First-principles data

4H-carborundum in P6<sub>3</sub>mc, Au interstitial defect, 4H polytype, charge +2, spin 1/2, about Cs symmetry, nucleus: C with 3 Si at 1.82 to 1.83 Å and 1 Au at 2.04 Å, 3.63 Å from the atom with the most spin
functional: PBEsol on HSE06 geometries
¹³C isotropic hyperfine parameter a<sub>iso</sub>: 2.49 MHz
¹³C anisotropic hyperfine parameter b (A∥ = a + 2b): 8.11 MHz
spin-up minus spin-down electron count in the atom's Voronoi cell: 0.083 electrons

C in Fd-3m, Cd on C's site, charge 0, spin 1, about C3v symmetry, nucleus: C with 4 C at 1.52 to 1.55 Å, 2.29 Å from the atom with the most spin, mean of 6 alike
functional: DD-PBE0 on HSE06 geometries
¹³C isotropic hyperfine parameter a<sub>iso</sub>: 15.1 MHz
¹³C anisotropic hyperfine parameter b (A∥ = a + 2b): 2.34 MHz
spin-up minus spin-down electron count in the atom's Voronoi cell: 0.035 electrons